First-principles data

a learned potential gives As31Te56.6Se12.4 glass a mass density of 5.296 g/cm³, a total atomic number density of 30.31 atoms/nm³ and an average coordination number Z of 2.452.
r²SCAN+rVV10 predicts that melt-quenched amorphous Se0.78Ag0.11Ga0.11 (remark: a learned potential made the glass) has a mass density of 4.966 g/cm³, a modulus of elasticity of 20.9 GPa, an average bond length d_avg of 2.496 Å and a formation energy relative to the pure elements of -0.106 eV atom⁻¹.
r²SCAN+rVV10 predicts that melt-quenched amorphous zinc tin oxide (Zn0.77Sn0.23O1.23) (remark: a learned potential made the glass) has a mass density of 5.877 g/cm³, a modulus of elasticity of 104 GPa, an average cation coordination number of 4.59, an average bond length d_avg of 2.010 Å and a formation energy relative to the pure elements of -1.62 eV atom⁻¹.
r²SCAN+rVV10 predicts that melt-quenched amorphous TiHfSiOx (Ti:Hf:Si = 39:31:30) (remark: a learned potential made the glass) has a mass density of 5.072 g/cm³, a modulus of elasticity of 102 GPa, an average cation coordination number of 5.25, an average bond length d_avg of 1.921 Å and a formation energy relative to the pure elements of -3.30 eV atom⁻¹.
r²SCAN+rVV10 gives melt-quenched amorphous hafnium aluminum oxynitride (Hf0.93Al0.07O1.174N0.527) (remark: a learned potential made the glass) a mass density of 9.647 g/cm³, a modulus of elasticity of 168 GPa, an average cation coordination number of 6.04, an average bond length d_avg of 2.115 Å and a formation energy relative to the pure elements of -3.03 eV atom⁻¹.
r²SCAN+rVV10 predicts that melt-quenched amorphous In0.64Si0.24Ga0.12Ox (remark: a learned potential made the glass) has a mass density of 5.564 g/cm³, a modulus of elasticity of 91.7 GPa, an average cation coordination number of 5.08, an average bond length d_avg of 2.025 Å and a formation energy relative to the pure elements of -2.12 eV atom⁻¹.
r²SCAN+rVV10 predicts that amorphous Si54Zn34Ge12 oxide (remark: a learned potential made the glass) has a mass density of 3.351 g/cm³, a modulus of elasticity of 69.2 GPa, an average cation coordination number of 4.10, an average bond length d_avg of 1.765 Å and a formation energy relative to the pure elements of -2.43 eV atom⁻¹.
r²SCAN+rVV10 predicts that melt-quenched amorphous Si0.69La0.12Al0.1P0.09Ox (remark: a learned potential made the glass) has a mass density of 2.812 g/cm³, a modulus of elasticity of 63.5 GPa, an average cation coordination number of 4.33, an average bond length d_avg of 1.789 Å and a formation energy relative to the pure elements of -3.03 eV atom⁻¹.
a learned potential gives melt-quenched amorphous La0.5Al0.28Si0.22Ox a mass density of 4.711 g/cm³, a total atomic number density of 67.97 atoms/nm³ and an average cation coordination number of 5.61.
r²SCAN+rVV10 predicts that melt-quenched amorphous silicon lanthanum oxynitride (Si0.65La0.35O0.644N0.787) (remark: a learned potential made the glass) has a mass density of 4.399 g/cm³, a modulus of elasticity of 113 GPa, an average cation coordination number of 4.99, an average bond length d_avg of 2.120 Å and a formation energy relative to the pure elements of -2.20 eV atom⁻¹.
DFT (r2SCAN) predicts that a-Zr0.77Ti0.16B0.07 (remark: a learned potential made the glass) has a mass density of 6.167 g/cm³, an average atomic coordination of 11.9, an average bond length d_avg of 3.095 Å and a formation energy relative to the pure elements of 0.0591 eV atom⁻¹.
r²SCAN+rVV10 predicts that melt-quenched amorphous As0.43Te0.3Se0.17Sb0.1 (remark: a learned potential made the glass) has a mass density of 5.229 g/cm³, a modulus of elasticity of 21.1 GPa, an average atomic coordination of 2.59, an average bond length d_avg of 2.609 Å and a formation energy relative to the pure elements of 0.0530 eV atom⁻¹.
r²SCAN+rVV10 predicts that melt-quenched amorphous Si0.88La0.12Ox (remark: a learned potential made the glass) has a mass density of 2.807 g/cm³, a modulus of elasticity of 66.2 GPa, an average cation coordination number of 4.22, an average bond length d_avg of 1.760 Å and a formation energy relative to the pure elements of -3.06 eV atom⁻¹.
r²SCAN+rVV10 predicts that melt-quenched amorphous aluminum calcium silicon oxynitride (Al0.5Ca0.41Si0.09O1.025N0.21) (remark: a learned potential made the glass) has a mass density of 2.993 g/cm³, a modulus of elasticity of 109 GPa, an average cation coordination number of 4.87, an average bond length d_avg of 2.093 Å and a formation energy relative to the pure elements of -2.90 eV atom⁻¹.
r²SCAN+rVV10 predicts that melt-quenched amorphous silicon zirconium oxynitride (Si0.92Zr0.08O1.714N0.19) (remark: a learned potential made the glass) has a mass density of 2.514 g/cm³, a modulus of elasticity of 78.2 GPa, an average cation coordination number of 4.02, an average bond length d_avg of 1.666 Å and a formation energy relative to the pure elements of -2.79 eV atom⁻¹.
r²SCAN+rVV10 predicts that melt-quenched amorphous S0.54Sb0.23Se0.23 (remark: a learned potential made the glass) has a mass density of 3.767 g/cm³, a modulus of elasticity of 17.2 GPa, an average bond length d_avg of 2.409 Å and a formation energy relative to the pure elements of -0.0409 eV atom⁻¹.
DFT (r2SCAN) gives a-Fe0.55B0.35Cr0.1 (remark: a learned potential made the glass) a mass density of 6.890 g/cm³, an average atomic coordination of 11.8, an average bond length d_avg of 2.385 Å and a formation energy relative to the pure elements of 0.00265 eV atom⁻¹.
r²SCAN+rVV10 gives amorphous Mg44Al30B26 oxide (remark: a learned potential made the glass) a mass density of 2.801 g/cm³, a modulus of elasticity of 106 GPa, an average cation coordination number of 4.28, an average bond length d_avg of 1.839 Å and a formation energy relative to the pure elements of -2.94 eV atom⁻¹.
r²SCAN+rVV10 predicts that melt-quenched amorphous indium tin gallium oxide (Sn/(In+Sn+Ga) = 0.32, Ga/(In+Sn+Ga) = 0.14) (remark: a learned potential made the glass) has a mass density of 6.626 g/cm³, a modulus of elasticity of 123 GPa, an average cation coordination number of 5.65, an average bond length d_avg of 2.102 Å and a formation energy relative to the pure elements of -1.82 eV atom⁻¹.
a learned potential gives melt-quenched amorphous As0.6S0.332Se0.068 a mass density of 3.633 g/cm³, a total atomic number density of 35.89 atoms/nm³ and an average coordination number Z of 2.60.
r²SCAN+rVV10 gives amorphous Hf33La28Nb22Sr17 oxide (remark: a learned potential made the glass) a mass density of 6.565 g/cm³, a modulus of elasticity of 90.1 GPa, an average cation coordination number of 6.41, an average bond length d_avg of 2.283 Å and a formation energy relative to the pure elements of -3.51 eV atom⁻¹.
a learned potential predicts that melt-quenched amorphous Se0.476Te0.204Ge0.2Ga0.12 has a mass density of 4.628 g/cm³, a total atomic number density of 32.21 atoms/nm³ and an average coordination number Z of 2.746.
r²SCAN+rVV10 gives melt-quenched amorphous Ga0.29Se0.29S0.24Sb0.18 (remark: a learned potential made the glass) a mass density of 4.606 g/cm³, a modulus of elasticity of 36.8 GPa, an average atomic coordination of 3.10, an average bond length d_avg of 2.476 Å and a formation energy relative to the pure elements of -0.467 eV atom⁻¹.
r²SCAN+rVV10 gives melt-quenched amorphous Ge0.42Te0.38Se0.2 (remark: a learned potential made the glass) a mass density of 5.144 g/cm³, a modulus of elasticity of 24.3 GPa, an average atomic coordination of 2.82, an average bond length d_avg of 2.599 Å and a formation energy relative to the pure elements of -0.0175 eV atom⁻¹.